DFT-r2SCAN gives Co substituting for Ni in triclinic Ni2 Pt1 Ru1 Si8 (P$\bar{1}$) (sublattice concentration 1/6) an a of 3.900 Å, a b of 6.764 Å, a lattice parameter c of 6.822 Å, a mean distance between the dopant and its 8 nearest neighbours of 2.334 Å and a relative variation of the volume per atom of -0.416 %. DFT-r2SCAN predicts that trigonal B2 Ca3 Ge1 Pd9 (P$\bar{3}$m1) has an a of 5.801 Å and a lattice parameter c of 8.755 Å. DFT-r2SCAN predicts that monoclinic N8 Sc5 Y3 (P2/m) has an a of 5.704 Å, a b of 3.291 Å and a lattice parameter c of 10.91 Å. DFT-r2SCAN gives Ti2TaGe2 (P4/mbm) an a of 6.800 Å, a lattice parameter c of 3.463 Å, a ρ of 8.751 g/cc, a mean nearest-neighbour (NN) spacing of 2.572 Å and an average nearest-neighbor distance around Ti (CN = 6) of 2.657 Å. DFT-r2SCAN gives Ti substituting for Zr in ZrHg (P4/mmm) (1 in 16) an a of 3.145 Å, a lattice parameter c of 4.260 Å, a mean distance between the dopant and its 12 nearest neighbours of 3.069 Å and a relative variation of the volume per atom of -0.549 %. DFT-r2SCAN gives trigonal Mo2 N4 Nb1 Ru1 (P3m1) an a of 2.895 Å and a lattice parameter c of 11.28 Å. DFT-PBEsol predicts that a (010)-oriented film of Al1 O3 Sc1 (around 8 Å in thickness, indices relative to the ordered structure's axes) has an a of 5.155 Å, a b of 7.438 Å, a mean nearest-neighbour (NN) spacing of 1.825 Å and a separation of the outermost nuclei along the surface normal of 6.601 Å. r2SCAN+rVV10 predicts that P substituting for S (site 6 of 7) in monoclinic Mo1 S7 Se1 W3 (Pm) (sublattice concentration 1/28) has an a of 5.532 Å, a b of 3.196 Å, a lattice parameter c of 12.46 Å, a mean distance between the dopant and its 3 nearest neighbours of 2.420 Å and a relative variation of the volume per atom of -0.464 %. DFT-r2SCAN gives Cu substituting for Cd in monoclinic Ag2 Cd1 S1 Sn1 Te3 (Cm) (sublattice concentration 1/4) an a of 8.584 Å, a b of 8.898 Å, a lattice parameter c of 7.670 Å, a mean distance between the dopant and its 4 nearest neighbours of 2.539 Å and a relative variation of the volume per atom of -2.413 %. DFT-r2SCAN gives Au substituting for Ag in chalcopyrite AgGaS$_{2}$ (sublattice concentration 1/8) an a of 5.737 Å, a lattice parameter c of 10.43 Å, a mean distance between the dopant and its 4 nearest neighbours of 2.525 Å and a relative variation of the volume per atom of -0.245 %. DFT-r2SCAN predicts that Si substituting for Sn in rhombohedral O3 Pb1 Sn1 (R$\bar{3}$c) (sublattice concentration 1/6) has an a of 5.691 Å, a lattice parameter c of 13.84 Å, a mean distance between the dopant and its 6 nearest neighbours of 1.843 Å and a relative variation of the volume per atom of -4.143 %. DFT-r2SCAN gives monoclinic Cl2 Mg1 O8 (P2$_{1}$/c) an a of 4.876 Å, a b of 8.484 Å and a lattice parameter c of 7.868 Å. DFT-r2SCAN predicts that Zn substituting for Pd in hexagonal La1 P1 Pd1 (P6$_{3}$/mmc) (sublattice concentration 1/8) has an a of 4.242 Å, a lattice parameter c of 8.159 Å, a mean distance between the dopant and its 3 nearest neighbours of 2.402 Å and a relative variation of the volume per atom of 0.305 %. DFT-r2SCAN gives HgZnTe2 (P1) an a of 4.461 Å, a b of 7.351 Å and a lattice parameter c of 11.87 Å. DFT-PBEsol gives Mg substituting for Co in CsCl-type CoSi (Pm-3m) (1 in 16) an a of 2.776 Å, a mean distance between the dopant and its 8 nearest neighbours of 2.523 Å and a relative variation of the volume per atom of 2.594 %. DFT-r2SCAN gives Cd substituting for Ga in La2Ag3GaAl4 (P-4m2) (1 in 4) an a of 4.433 Å, a lattice parameter c of 10.82 Å, a mean distance between the dopant and its 4 nearest neighbours of 2.711 Å and a relative variation of the volume per atom of 0.737 %.